At the r²SCAN level, the Mg-Pd-Pt-Ag compound MgPdPtAg (F-43m) shows a G of 29 GPa and a Young's modulus (Y) of 82 GPa.

At the r²SCAN level, the Mn-Os compound MnOs (Pnma) shows a net spin moment of 0.00 Bohr magnetons per atom.